{"compound": "wurtzite gallium nitride", "system": "Ga-site Os, charge +3, spin 1, about C3v symmetry, nucleus: Ga with 4 N at 1.91 to 2.09 Å, 3.24 Å from the atom with the most spin, mean of 3 alike", "method": "hybrid DFT (HSE06)", "remark": "the isotropic part lacks core polarization", "isotropic hyperfine parameter a(⁶⁹Ga) [MHz]": 19.9, "axial hyperfine coupling constant b of ⁶⁹Ga (with A∥ = a + 2b) [MHz]": 4.02}